Computed values

Compound & Case & Theory & Mean length of the bonds involved in the stretch [Å] \\
\hline
α-cristobalite SiO2(101) with 4.9 single silanols per nm² & band of the O-H stretch of hydrogen-bonded OH bonded to Hf and Si (one mode per cell) at the reacting site before the step O-HfCl3* + H2S → O-HfCl2(SH)* + HCl (earlier: HfCl4 binds at O-H and loses Cl as HCl), 1.6 nm² cell & rev-vdW-DF2 & 0.990 \\